{"compound": "amorphous SiO2 with 4.1 OH per nm²", "system": "reaction Mo(cht)(CO)3 → Mo(cht)(CO)2* + CO (Mo(cht)(CO)3 = tricarbonyl(cycloheptatriene)molybdenum) at a full inhibitor layer of bis(dimethylamino)dimethylsilane (bound by SiMe2(NMe2)2 + H* → SiC4H12N* + C2H7N; 2.1 per nm²), 1.45 nm² cell, gas at 10 Pa", "method": "transition-state theory on ωB97M-V//r²SCAN+rVV10", "remark": "not checked against measurements; an unconfirmed saddle; one patch of a glass that a learned potential made; other bonds change too; the slab has a lower form; with estimated vibrations", "log10 of the rate constant from the adsorbed state in s⁻¹ at 250 °C": -7.8}